crystal, space group, case, theory, remark, computed band gap [eV]
trigonal ordered Pb₂MgSe₂.₅Te₀.₅, "P3̄m1, no. 164", (112̄0) plane strained biaxially by +2.4%, TPSS, -, 0.4
rhombohedral PtP, "R3̄m, no. 166", -, DFT-LDA, -, 0.0
monoclinic InYSe₂, "C2/c, no. 15", with the lattice vectors of InBiSe₂, SG4, -, 0.0
tetragonal MnCoSe₂, "P4̄m2, no. 115", -, rVV10, doubtful, 0.0
Au3Al, I4/mmm, -, hybrid DFT (HSE06), -, 0.0
monoclinic Mn₅Fe, "Cm, no. 8", (100) plane strained biaxially by -0.8%, hybrid DFT (HSE06), -, 0.0
trigonal Ni₂AgCuSn₄, "P3̄m1, no. 164", -, hybrid DFT (HSE06), -, 0.0
C5H4O3, P21/c, at 2 GPa, HSE06+D3, -, 4.5